- β-Si3N4(0001) with mixed OH/NH termination (6.0 and 6.0 groups per nm², respectively), reaction O-[C3H9Si]* + HfCl4 → O-HfCl3* + [C3H9Si]Cl at a full inhibitor layer of (dimethylamino)trimethylsilane (bound by SiMe3(NMe2) + H* → SiC3H9* + C2H7N; 2.0 per nm²), less one molecule per cell,, 1.50 nm² cell, gas at 10 Pa: transition-state theory on r2SCAN+rVV10 (remark: not checked against measurements; the slab has a lower form; with estimated vibrations) log10 of the frequency factor for reaction of the adsorbed molecule in s⁻¹ at 250 °C 13.1, log k (base 10, k in s⁻¹) for the surface reaction from the adsorbed state at 250 °C -19.8